Computed values

scandium sesquiselenide [P3̄m1, trigonal], 2D sheet, number of layers: 3 | HSE06+D3 | computed direct gap Eg,dir: 2.882 eV; vs measured: bulk Sc2Se3 (Fddd): band gap 2.13 eV